[r²SCANh] pyrochlore Y₂Mo₂O₇: formation energy per atom = -2.92 eV/atom
[r²SCAN+D4] rhombohedral La₂SeCl₂ in R3̄m: formation energy per atom = -2.41 eV/atom